formula & space group & system & theory & result \\
\hline
VNbS6 & Pm, No. 6 & double counting: fixed, bands: pbesol, kelvin: 600 & PBEsol+DMFT at 600 K with a fixed double counting & percentage of magnetic-ion-derived states at the poorer edge of the DMFT gap E_g, reported as 0 if E_g is zero or set by a wide band 0.00 % \\
AgMn8La20C12Sb7 & Fm-3m, No. 225 & double counting: fixed, bands: pbesol, kelvin: 600 & PBEsol+DMFT at 600 K with a fixed double counting, paramagnetic & DMFT spectral gap in the paramagnetic state 0.0 eV; effective mass enhancement from dynamical mean-field theory 1.38; γ per formula unit (DMFT) 131.6 mJ/(mol K²); maximum persistent local magnetic moment along one axis in the paramagnetic state (DMFT) 0.51 μB; highest DMFT-calculated instantaneous local moment along the quantization axis 1.95 μB \\